Calculations on Hf3SnO8 (P-43m) with r2SCAN yield a volume per atom of 11.1 Å³/atom.
Calculations on CaWO4 (P2/c) (+1.6% biaxial strain in the (100) plane) with vdW-DF-cx yield an E(ε) − E(0) of 3.535 meV atom⁻¹ and a mean biaxial stress (tension positive) of 2.675 GPa.
With G0W0+BSE, we obtain for OsKF6 (No. 148) a binding energy of the lowest zero-momentum exciton of 4.855 eV, an optical gap (lowest bright exciton) of 5.768 eV and a 589 nm refractive index with excitonic contributions included of 1.470.
Calculations on W2Co3Al (Cmmm) (-3.6% biaxial strain in the (001) plane) with HSE06 yield a D(E) averaged from about 0.2 eV below to about 0.2 eV above EF of 0.364 states/eV per atom, an E(ε) − E(0) of 52.64 meV atom⁻¹ and a mean biaxial stress (tension positive) of -19.49 GPa.
With r2SCAN, we obtain for CaZnGe (P63/mmc) a wavenumber of the lowest-lying optical phonon at the Brillouin zone centre (negative if imaginary) of 64.90 cm⁻¹.
Calculations on LuSF (P4/nmm) with GAM (remark: without LO-TO splitting) yield a highest optical phonon frequency at Γ of 358 cm⁻¹.
Calculations on SnGe3 (No. 8) with PET-OMAD-S (machine-learned potential) yield a volume per atom of 25.7 Å³/atom.
With LDA, we obtain for TiLaBN (No. 129) a net magnetization of 0.00 μB per atom.
Calculations on Cd2CaSb2 (No. 164) (under 2 GPa pressure) with r2SCAN yield a (V − V0)/V0 of -4.056 %.
Calculations on Ga4Pb3CdO10 (No. 1) with PBEsol yield a calculated density of 7.264 g/cc, an average nearest-neighbor distance of 1.940 Å, a cell length a of 5.470 Å, a unit cell dimension b of 6.095 Å, a c-axis lattice parameter of 8.868 Å and a ⟨dNN⟩ (Cd site, 7-fold coordination) of 2.483 Å.
Calculations on InGaNBi (No. 6) with PBEsol+D3(BJ) yield a D(E) averaged from about 0.2 eV below to about 0.2 eV above EF of 0.215 states/eV per atom.
With HISS, we obtain for CN (No. 58) ((010) biaxial strain, ε∥ = -4.5%, ε⊥ = 0) a calculated VBM–CBM gap of 6.90 eV.
With r2SCAN, we obtain for SrLaAgSe3 (Cmcm) (remark: without LO-TO splitting) a highest optical phonon frequency at Γ of 175 cm⁻¹.
Calculations on WPbSrO6 (No. 149) with PBEsol yield a CBM effective mass of 0.46 m_0.
With M05-2X, we obtain for Al2GaBP4 (No. 160) (biaxially strained by +1.2% in the (0001) plane) a calculated minimum vertical band gap of 3.919 eV.
With PBEsol, we obtain for RuInKH6 (No. 149) a CBM effective mass of 0.83 m_0.